DFT results

With RPA@r²SCAN, we obtain for SrCaS<sub>2</sub> (R-3m) a formation energy of -2.53 eV/atom.
With GGA-PBEsol, we obtain for Cs<sub>3</sub>RbAg<sub>2</sub>P<sub>2</sub> (Pm) a lowest optical phonon at the zone centre (negative if imaginary) of 41.32 cm⁻¹.
Calculations on Na2MgC2O6 (R-3m) with evGW0@PBEsol yield a calculated smallest direct gap of 7.397 eV.
With r²SCAN, we obtain for Zr<sub>4</sub>PdAu (Cmmm) a density of states within about 0.2 eV of the Fermi level of 0.575 states/eV per atom, a Drude plasma energy (mean over directions) of 3.690 eV and a resistivity times mean free path, ρλ (mean over directions) of 19.34 10⁻¹⁶ Ω m².